Calculated properties

PdIr3Sc2Si4 [P-4m2, No. 115] by PBEsol => ΔEf -0.9 eV per atom
PbLa2MgO6 [R-3, No. 148] by PBEsol (remark: doubtful) => directionally averaged hole effective mass (harmonic mean) 1.780 m0